Calculated properties

isolated Mo adatom on C11b-phase MoSi2(112) with Si surface termination, surface reconstructed within the as-cleaved cell, lowest-energy structure found
functional: DFT-PBEsol
remark: not checked against measurements; may depend on the cell's size; uses lower magnetic states in which it wasn't relaxed; this form of the face wouldn't be stable in equilibrium; may not be converged with the cell's size
ΔEf^eff vs. stoichiometric bulk at 300 °C: 2.15 eV

silicon vacancy on the silicon/tungsten-terminated (110) face of WSi2 in the C11b structure, bulk-truncated surface
functional: DFT-PBEsol
remark: not checked against measurements; this ideal face wouldn't be stable in equilibrium; may not be converged with the cell's size
ΔEf^eff vs. stoichiometric bulk at 300 °C: 1.48 eV